Calculated properties

r2SCAN+rVV10 (on a learned potential's structures, which DFT didn't relax again where its forces were small, with any size correction from that potential's own relaxations) gives TlInCl2 (Amm2) a migration barrier for Cl by vacancies in all three directions of 0.58 eV.